With r2SCAN+U, we obtain for SrAcMo2O8 in I-4m2, #119 an electron eff. mass (ab plane) of 5.8 mₑ and an electron effective mass along c of 8.3 mₑ. With r2SCAN, we obtain for Ca2Ir2Si2C in C2/m, #12 a real dielectric function ε1(633 nm) of 2.6 and an imaginary dielectric function ε2(633 nm) of 13. With r2SCAN, we obtain for Ba4Pd2Pt in I-42d, #122 a ρλ along the worst axis of 56.0 ×10⁻¹⁶ Ω m². Calculations on Co3FeO8 in Cc, #9 with r2SCAN+U yield a shortest Co–O distance of 1.82 angstrom and a shortest Fe–O distance of 1.87 angstrom.